Computed values

HSE06-D3(BJ)//r2SCAN+rVV10 predicts that the reaction Al* + 3 F* + 2 H(Me2amd)(g) → Al vacancy + AlF(Me2amd)2(g) + 2 HF(g) (Me2amd = N,N'-dimethylacetamidinate) at a top Al atom (originally bonded to 3 O and 3 F) on fluorinated α-Al2O3(0001), with 15.3 F per nm² (1.37 nm² cell) (remark: r2SCAN+rVV10 missed its lab check on which materials etch) has an energy of the overall reaction per atom removed of 4.67 eV.

rev-vdW-DF2//r2SCAN+rVV10 gives the reaction Zr* + 4 F* + 2 Sn(acac)2(g) → ZrF2(acac)2(g) + 2 SnF(acac)(g) at the added Zr atom (originally bonded to 6 F) on β-ZrF4(100) with one added ZrF4 unit (1.54 nm² cell) (remark: r2SCAN+rVV10 missed its lab check on which materials etch) an energy of the overall reaction per atom removed of 0.58 eV.

r2SCAN+rVV10 gives the reaction Al* + 3 F* + 2 Zn(C2H5)2(g) → Al vacancy + AlF(C2H5)2(g) + 2 ZnF(C2H5)(g) at a top Al atom (originally bonded to 5 F) on α-AlF3(01-12) at its fivefold site (1.92 nm² cell) (remark: this method missed its lab check on which materials etch) an energy of the overall reaction per atom removed of 7.07 eV.

HSE06-D3(BJ)//r2SCAN+rVV10 predicts that the reaction Hf* + 4 F* + CH4(g) → Hf vacancy + HfF3(CH3)(g) + HF(g) at a top Hf atom (originally bonded to already come out onto the surface, 6.3 Å from its site, and has 6 F) on fluorinated m-HfO$_{2}$(-111), F areal density 18.3 × 10¹⁴ cm⁻² (with surface reconstruction, 1.31 nm² surface cell) (remark: r2SCAN+rVV10 missed its lab check on which materials etch; the surface has many rebuilt forms, and lower ones may exist; the surface is metastable, as it has a lower form) has an energy of the overall reaction per atom removed of 4.79 eV.

r2SCAN+rVV10 gives the reaction Zr* + 4 F* + Hacac(g) → Zr vacancy + ZrF3(acac)(g) + HF(g) at a top Zr atom (originally bonded to 6 F) on β-ZrF4(-111) (1.80 nm² cell) (remark: this method missed its lab check on which materials etch) an energy of the overall reaction per atom removed of 2.52 eV.